[RPBE//rev-vdW-DF2] reaction Rh(acac)(CO)2* → Rh(CH3C(O)CHC(CH2)O)(CO)2* + H* on Rh(111) precovered with 5.1 O per nm², 1.57 nm² cell, acac: acetylacetonate: energy of the activated complex relative to the reactant in the gas phase = 0.83 eV, ΔETS relative to the clean surface (gas-phase reference for both) = 1.08 eV
[r2SCAN+rVV10//rev-vdW-DF2] the reaction Mo(CH2CHCH2)Cp(CO)2* → Mo(CH2CHCH)Cp(CO)2* + H* on Mo(110) precovered with 11.4 H per nm², 1.75 nm² cell (remark: the same calculation in rev-vdW-DF2 missed its lab check on clean surfaces' barriers): energy of the activated complex relative to the reactant in the gas phase = -3.43 eV, ΔETS relative to the clean surface (gas-phase reference for both) = 1.41 eV
[optB88-vdW//rev-vdW-DF2] dissociation of Ru(acac)3* into Ru(acac)2* and acac* on Ru(0001) with 7.5 preadsorbed H atoms per nm², 1.59 nm² cell, acac: acetylacetonate (remark: the same calculation in rev-vdW-DF2 missed its lab check on clean surfaces' barriers; any barrier to entering the layer is left out; DFT didn't follow the whole path): energy of the activated complex relative to the reactant in the gas phase = -2.49 eV
[RPBE//rev-vdW-DF2] dissociation of adsorbed AlH2(Me-amd) into adsorbed AlH2 and adsorbed Me-amd on Ir(111), Me-amd: N,N'-dimethylacetamidinate: energy of the activated complex relative to the reactant in the gas phase = -1.60 eV
[rev-vdW-DF2] reaction AlH3(N(CH3)3)* → AlH2(N(CH3)3)* + H* on Al/Sc-terminated Al3Sc(111) precovered with 10.3 Sc per nm², 1.16 nm² cell (remark: this method missed its lab check on clean surfaces' barriers; the saddle has no imaginary mode on a rigid slab): energy of the activated complex relative to the reactant in the gas phase = -2.63 eV
[r2SCAN+rVV10//rev-vdW-DF2] SiClI3* → SiClI2* + I* on the Si-terminated tetragonal MoSi2(112) surface (remark: the same calculation in rev-vdW-DF2 missed its lab check; the saddle is mainly another motion than the bond's breaking; further bonds break past the saddle): energy of the activated complex relative to the reactant in the gas phase = -1.71 eV
[RPBE//rev-vdW-DF2] the reaction SiBr2I2* → SiBrI2* + Br* on Si-terminated tetragonal WSi2(112): energy of the activated complex relative to the reactant in the gas phase = 0.09 eV
[rev-vdW-DF2] reaction Al(acac)I2* → Al(acac)I* + I* on Al-terminated θ-CuAl2(001), acac: acetylacetonate (remark: this method missed its lab check): energy of the activated complex relative to the reactant in the gas phase = -2.20 eV